Calculated properties

At the PET-OMat-S (machine-learned potential) level, Ga3Al3N3As2P [P31m, no. 157] (under biaxial strain of -2.4% in the (0001) plane) shows a strain energy of 9.775 meV/atom and a mean in-plane stress (negative in compression) of -3.938 GPa.
At the rev-vdW-DF2 level, HfPtSe4 [C2/m, no. 12] (under biaxial strain of -1% in the (100) plane) shows a strain energy of 1.675 meV/atom and a mean in-plane stress (negative in compression) of -1.109 GPa.
According to MACE-MPA-0 (machine-learned potential), HfV5CN5 [P3m1, no. 156] (under biaxial strain of -3.6% in the (0001) plane) has a strain energy of 31.49 meV/atom and a mean in-plane stress (negative in compression) of -15.53 GPa.
According to PBEsol, Sc2GaAlO6 [Cm] (+1.2% biaxial strain in the (100) plane) has a strain energy of 1.742 meV/atom and a mean in-plane stress (negative in compression) of 2.309 GPa.